Calculated properties

Formula & Space group & Case & Functional & Remark & Result \\
\hline
NaSnGaF6 & P312 & neutral F self-interstitial, 27-atom host supercell & r2SCAN+rVV10 & - & M_tot per cell 1 μB; largest local spin magnetic moment μ_spin 0.230 μB \\
Sr4CaS5 & I4/mmm & - & HISS & doubtful & electron effective mass 0.41 m_e \\
ZrTaN3 & Pnma & (100) surface, 5.7 Å film & EV93 & - & valence band maximum below the vacuum level 4.97 eV \\
YAuCuSi2 & - & (100)-cut slab, about 10 Å thick, with silver in place of the outermost gold & HISS & - & vacuum work function 4.25 eV \\
Sn2Te3 & R-3m & P substituting for Te (3-fold site), site fraction 1/21 & LDA & doubtful: it includes the strain energy of another functional's geometry & substitutional energy 0.88 eV \\
W3GeSi5 & Fmm2 & As substituting for Si (next to 1 Ge, 4 Si and 5 W), site fraction 1/15 & r2SCAN+D3(BJ) & - & electronic density of states near the Fermi level (within about 0.4 eV) 0.151 states/eV per atom \\
Sc6GaN7 & C2/m & C substituting for N (site 4 of 4), site fraction 1/21 & rev-vdW-DF2 & doubtful: it includes the strain energy of another functional's geometry & substitutional energy 4.19 eV \\
Rh3Cu & P-6m2 & (11-20) surface, 5.3 Å film & HSE12 & - & vacuum work function 4.35 eV \\
tetragonal yttrium disilicide & - & - & HSE06 & - & electronic density of states near the Fermi level (within about 0.4 eV) 0.367 states/eV per atom \\
CaYO2Cl & C2/m & (010) slab, d_slab = 3.9 Å & HSE06 & - & valence band maximum below the vacuum level 6.49 eV \\
V3WCr & C2/m & (001) slab, d_slab = 11.7 Å & r²SCAN & - & surface energy per unit area 3.11 J/m2 \\
AuBiOS & Cmme & Sn substituting for Bi, site fraction 1/8 & optB86b-vdW & doubtful: it includes the strain energy of another functional's geometry & substitutional energy 0.15 eV \\
FeZrF6 & Fm-3m & neutral Zr vacancy, 32-atom cell & r2SCAN+rVV10 & doubtful: the run may have ended in a false, metastable or unconverged electronic or spin state & electronic density of states near the Fermi level (within about 0.4 eV) 0.246 states/eV per atom; near-EF spin polarization -6.30 % \\
Pt5Ag & P4/mmm & (110) surface, 5.9 Å film & GGA-PBEsol & - & vacuum work function 5.53 eV \\
Sb2SeTe2 & P-1 & sheet, 1 layer & PET-OMAD-S+D3(BJ) (machine-learned potential) & - & ΔHf -0.02 eV atom⁻¹ \\
Si2Te3S & P1 & - & HSE06+D3(BJ) & - & theoretical band gap Eg 1.22 eV \\